Simulation summary

compound & case & functional & remark & result \\
\hline
Ce-doped polar orthorhombic ZrO$_2$ (Pca2₁) with Ce on 6.25% of cation sites & film orientation (111), biaxial strain 0%, one Zr$_{30}$Ce$_2$O$_{64}$ SQS, switching path: uniform, via Pbcm, oxygen through the cation planes & HSE06 on r2SCAN+rVV10 geometries & - & computed bandgap (at the transition state) 4.00 eV \\
perovskite SrTiO$_3$ supercell of 8 formula units with 1 Ti replaced by Ca and 1 O removed & lowest-energy config. found, stress σ = 0, s.g. P1 & HSE06 on r2SCAN+rVV10 geometries & not checked against measurements & computed bandgap 3.56 eV \\
180°-twisted SnSe$_2$ bilayer with AbC AcB stacking & out-of-plane pressure of 8 GPa, stacking labeled bottom to top, anions in uppercase & optB86b-vdW & not checked against measurements & computed bandgap 0.35 eV \\
Sc-doped polar orthorhombic HfO$_2$ (Pca2₁) with Sc on 6.25% of cation sites and charge-compensating vacancies on 1.56% of O sites & (111) film, 0% biaxial strain, one Hf$_{30}$Sc$_2$O$_{63}$ SQS & r2SCAN+rVV10 & not checked against measurements & computed bandgap (counting any defect levels) 3.90 eV \\
t-phase Hf$_{0.5}$Zr$_{0.5}$O$_2$ (space group P42/nmc) & epitaxially strained to the (011) plane of the polar phase at 0% biaxial strain, in its own lowest-energy orientation, single Hf$_{16}$Zr$_{16}$O$_{64}$ SQS & DFT-PBEsol & not checked against measurements & computed bandgap 4.27 eV \\
cation-deficient wurtzite GaN with 6.25% of cation sites vacant to compensate Si on 18.8% of cation sites & stress-free, single Ga$_{36}$Si$_9$N$_{48}$ special quasirandom structure, collective polarization reversal through the hexagonal-BN-like intermediate & HSE06 on r2SCAN+rVV10 geometries & - & computed bandgap (at the transition state) 2.92 eV \\
rutile TiO$_2$ supercell (8 formula units) with 5 Sn substituting for Ti & one quasi-random cell, stress-free, space group Imm2 & DD-PBE0 on r2SCAN+rVV10 geometries & not checked against measurements & computed bandgap 3.78 eV \\
layered hexagonal (held flat) Al0.75Sc0.25N with Lu on 8.33% of the cation sites & stress-free, one quasi-random Al32Sc12Lu4N48 cell & DFT-r2SCAN & the same calculation in HSE06 missed its lab check & computed bandgap (counting any defect levels) 1.98 eV \\
gallium and vanadium co-doped ZrO$_2$, monoclinic P21/c polymorph, 6.25% and 6.25% of cation sites respectively & cell and ions relaxed to zero stress, single Zr$_{28}$Ga$_2$V$_2$O$_{64}$ SQS cell & DFT-PBEsol & not checked against measurements & computed bandgap (counting any defect levels) 2.01 eV \\
gallium-doped zinc blende AlN, 8.33 at.% on the cation sublattice & cell and ions relaxed to zero stress, single Al$_{44}$Ga$_4$N$_{48}$ SQS cell & HSE06 on r2SCAN+rVV10 geometries & this method missed its lab check & computed bandgap (counting any defect levels) 4.52 eV \\
Ce-doped polar orthorhombic HfO$_2$ (Pca2₁) with Ce on 6.25% of cation sites & epitaxially strained to the (001) plane of the polar phase at -1% biaxial strain, in its own lowest-energy orientation, single Hf$_{30}$Ce$_2$O$_{64}$ SQS & HSE06 on r2SCAN+rVV10 geometries & not checked against measurements & computed bandgap (counting any defect levels) 4.09 eV \\
polar orthorhombic (Pca21) HfO2 with Ba on 3.12% of the cation sites and compensating vacancies on 1.56% of the O sites & (111) film at +1% biaxial strain, one quasi-random Hf31BaO63 cell, uniform polarization reversal with oxygen crossing the cation planes, through Pbcm & HSE06 on r2SCAN+rVV10 geometries & - & computed bandgap (at the transition state) 5.13 eV \\